Calculated properties

compound & system & method & remark & log10 of the uptake rate on Ru(0001) over that on SiO2 (150 °C) \\
\hline
Ru(0001) (clean) vs. a-SiO$_{2}$ (4.1 OH nm⁻²) & initial uptake of tricarbonyl(2,3-dimethylbutadiene)ruthenium after the inhibitor acetic acid (100 Pa; a full layer wherever it stays), precursor at 10 Pa & transition-state theory on optB88-vdW//r2SCAN+rVV10 (no better than guessing on published processes) & r2SCAN+rVV10 missed its lab check on sticking probabilities; first steps on ideal surfaces, not a film's selectivity; one patch of a glass that a learned potential made; the slab has a lower form; this approach missed its lab check on selectivity; uptake on Ru(0001) is rough; uptake on SiO2 may be too high & -15.2 \\